Simulation summary

| Formula | Symmetry | System | Method | Remark | Result |
|---|---|---|---|---|---|
| La3Ca3As2PS3 | Cm | - | r2SCAN+D3(BJ) | - | formation energy -2.12 eV/atom |
| MgSbAlTe4 | I-4 | - | MS2 | doubtful: it includes the strain energy of another functional's geometry | formation energy -0.34 eV/atom |
| CdLi2GeSe2Te2 | Fmm2 | - | PBEsol | - | mean electron effective mass 0.24 m_e |
| TiAg6Al | Pmm2 | - | LDA | doubtful: it includes the strain energy of another functional's geometry | formation energy -0.02 eV/atom |
| Nb5B6 | Cmmm | biaxially strained by -0.5% in the (001) plane | MACE-MPA-0 (machine-learned potential) | - | energy relative to the unstrained cell 1.046 meV/atom; mean in-plane stress, positive in tension -3.062 GPa |
| IrTiSi | P-62m | - | PBEsol+DMFT | - | largest lasting moment of a d shell in the paramagnet 0.124 μB; largest instantaneous moment of a d shell 1.591 μB; mass enhancement of the quasiparticles 1.128 |
| purple plague (gold dialuminide) | - | +2% equibiaxial strain in (111), other strain components zero | HSEsol | - | density of states within about 0.2 eV of the Fermi level 0.266 states/eV per atom; mean Fermi velocity 12.53 10⁵ m/s |
| NbZnLaPbO6 | R3 | - | MACE-MPA-0 (machine-learned potential) | - | volume 13.7 Å³/atom |
| AlLi3La2Ge4 | P-4m2 | - | SCAN | - | density of states within about 0.2 eV of the Fermi level 0.092 states/eV per atom |
| CsVCl6 | F-43m | - | HSE06 | doubtful: it includes the strain energy of another functional's geometry | formation energy -1.32 eV/atom |
| C6H18B3Cl6N3Ge3 | R3c | - | LDA | - | calculated band gap 4.50 eV |
| GaCo4 | I4/m | - | MACE-MPA-0 (machine-learned potential) | - | lowest optical phonon at the zone centre (negative if imaginary) 139.8 cm⁻¹ |